Computed values

Within PBEsol, the (11-20) surface of HfTiAsP (P-3m1) (7.2 Å film) is found to have a surface energy of 1.9 J/m².
Within PBEsol, a tetragonal AcZnPO(100) slab (P4/nmm) (10.2 Å film) is found to have a surface energy of 1.0 J/m².
Within PET-OMat-S (machine-learned potential), a hexagonal Sr$_{5}$Mg(10$\bar{1}$0) slab (P$\bar{6}$2m) (18.2 Å film) is found to have a surface energy of 0.3 J/m².
a trigonal BeCdHgS$_{3}$(11$\bar{2}$0) slab (P3m1) (7.8 Å film) was studied in r2SCAN, where its surface energy equals 0.2 J/m².